DFT results

compound	space group	case	theory	remark	result
β-Ga2O3	-	Fe_Ga-Si_Ga associate, charge +1, spin 5/2, on the Ga site with 4 O at a mean 1.84 Å and the Ga site with 6 O at a mean 2.00 Å, about Cs symmetry, nucleus: Ga with 4 O at 1.83 to 1.86 Å, 3.28 Å from the atom with the most spin, mean of 2 alike	DD-PBE0 on HSE06 geometries	the isotropic part lacks core polarization	Fermi contact term for ⁶⁹Ga 4.42 MHz; b(⁶⁹Ga) (axial hf term, A∥ = a + 2b) 0.74 MHz
amorphous In-Ga-Zn oxide (In:Ga:Zn = 3:2:1)	-	O atom (bonded to 2 In, 1 Ga and 1 Zn; 3.18 Å from the defect) at an O vacancy holding one H (charge +1; as H on metal; the missing O was bonded to 1 In, 2 Ga and 1 Zn; nearest metals Ga at 1.9 Å, In at 2.4 Å, Zn at 2.5 Å, Ga at 2.6 Å and Ga at 3.5 Å)	LAK on r2SCAN geometries	such values missed their lab check; a learned potential made the glass	C_Q(¹⁷O) 2.45 MHz
fcc Ir Σ3(111)[1-10] symmetric tilt GB (coherent twin) with H solute	-	interstitial solute, N/A = 5.21 nm⁻²	r2SCAN + Landauer transport	this method missed its lab check on pure metals' clean boundaries; the solute hardly binds there; the solute's site lies off the boundary plane; may not be converged	solute contribution to the specific grain boundary resistance 0.0292 fΩ m²; areal resistance 0.127 fΩ m²; ⟨R⟩, average electron reflection probability 19.4 %; Landauer–Büttiker conductance per unit area 1.525 ×10¹⁵ S/m²
bare (001) face of silicon in its (2×1) phase	-	reaction SiHCl3(g) → SiCl3* + H* (dissociative adsorption) at facing atoms of two dimer rows (bare Si and bare Si), 2.36 nm² surface cell	transition-state theory on rev-vdW-DF2//r2SCAN+rVV10	r2SCAN+rVV10 missed its lab check on barriers; a bare dimer is flat rather than buckled in some state; a spin crossing wasn't calculated	common logarithm of the reaction rate in s⁻¹ per open site under 1 Torr of reactant gas at 400 °C -1.5; common logarithm of the reaction rate in s⁻¹ per open site under 1 Torr of reactant gas at 600 °C -0.6; common logarithm of the reaction rate in s⁻¹ per open site under 1 Torr of reactant gas at 800 °C 0.0; common logarithm of the reaction rate in s⁻¹ per open site under 1 Torr of reactant gas at 1000 °C 0.4; common logarithm of the rate coefficient in s⁻¹ for reaction from the adsorbed state at T = 400 °C 6.3; common logarithm of the rate coefficient in s⁻¹ for reaction from the adsorbed state at T = 600 °C 7.8
hafnium oxide HfO2	Pca21, orthorhombic	Sr_Hf-Y_Hf associate, charge 0, spin 1/2, about C1 symmetry, nucleus: Y with 8 O at 2.10 to 2.53 Å, part of the defect, 4.34 Å from the atom with the most spin	r2SCAN on HSE06 geometries	a lower, rearranged state exists; the electron may be partly the host's own	integrated spin magnetization in the atom's Voronoi volume 0.001 electrons
monoclinic ZrO2	P21/c	Nb on Zr's site next to Y on Zr's site, in its lowest form at each charge	HSEsol	its two charges lie on unlike sites or axes; not checked against measurements	(0/-) CTL above the VBM 4.13 eV; d(E_T − E_V)/dp, 0/-1 level 22 meV/GPa; linear pressure coefficient of E_CBM − ε(0/-1) -16 meV/GPa
aqueous [Ni(CH2N5)2(OH)(H2O)3]⁻	-	octahedral, triplet, ligand bound by 2 ring N; ligand, in any protonation state: 5-aminotetrazolate	B3LYP-D4/C-PCM with no outer waters	a species may have a lower form	shortest bond length from Ni to the ligand's ring N 2.051 Å; longest bond length from Ni to the ligand's ring N 2.058 Å; Ni–OH distance 2.052 Å; distance from Ni to the nearest coordinated water oxygen 2.149 Å; longest Ni–water bond distance 2.249 Å
ZB GaAs	-	C_As-Se_As associate, charge 0, Cs symmetry, local vibrational mode: the 2nd highest of 3	r²SCAN	-	Δω_harm (¹²C→¹³C at defect C) -20.9 1/cm
gas-phase ligand exchange Pt(CH3)3Cp + AlCl3 → Pt(CH3)3Cl + AlCpCl2	-	-	ωB97M-V//ωB97X-D3(BJ)	not checked against measurements	TS enthalpy at 298 K relative to separated reactants (singlet pathway, step 1 of 2) -14.4 kJ mol⁻¹
In-Ga-Zn oxide (amorphous, 1:3:6 metal atomic ratio)	-	Zn atom (bonded to 4 O at 1.92 to 2.04 Å), defect-free quenched configuration #8	r²SCAN	such values missed their lab check; a learned potential made the glass	⁶⁷Zn quadrupolar coupling constant C_Q -17.3 MHz; asymmetry parameter of the nuclear quadrupole interaction 0.72
oxygen vacancy near the Al2O3/Si(001) interface	-	bottom Si(001)/a-Al2O3 interface #2, 6.7 Å into the a-Al2O3, site bonded to 3 Al	r²SCAN	one site in one model; shallow levels aren't counted; a lower structure may be missing	equilibrium trap charge state with E_F at E_v of Si 2 e; stable charge state with the Fermi level at the conduction band minimum of Si 1 e
wurtzite AlN	-	Ca_Al-Ge_Al associate, charge +1, spin 1/2, about C1 symmetry, nucleus: Ge with 4 N at 1.81 to 1.88 Å, part of the defect, 5.25 Å from the atom with the most spin	PBEsol on HSE06 geometries	-	germanium-73 quadrupole coupling constant (QCC) 17.9 MHz; integrated spin magnetization in the atom's Voronoi volume 0.000 electrons